r2SCAN meta-GGA predicts that tetragonal SrCa4La2Hg (P4/mmm) has a formation energy of -0.12 eV per atom.
r2SCAN+rVV10 predicts that tetragonal ThNCl (P4/nmm) has a formation energy of -2.51 eV per atom.
r2SCAN+U predicts that tetragonal LiMo2O4 (P4122) has a formation energy of -2.02 eV per atom.
DFT (PBE) predicts that CuAl2-type CrSb2 has a formation energy of 0.15 eV per atom.